Simulation summary

Ti replacing Ta in the TiN(001) / a-Ta₂O₅ / TiN(001) stack with 5.2 O atoms per nm² in excess, at interface 1, 2.6 Å away from the last atomic plane of the electrode, bonded to 1×N and 6×O, 8.6×10¹³ cm⁻² / r²SCAN (remark: one site in one model; not checked against measurements) / formation energy at the electrode's Fermi level (against hcp Ti and bcc Ta): -0.17 eV
C interstitial in an a-HfO₂/a-SiO₂ stack sandwiched between TiN(001) electrodes, with an excess of 1.7 O atoms per nm², in the electrode's outer plane at interface 1 (with the amorphous HfO2), 8.6×10¹³ per cm² / HSE (remark: one site in one model; includes a wider rearrangement of the stack; not checked against measurements) / formation energy at the electrode's Fermi level (against graphite): 1.21 eV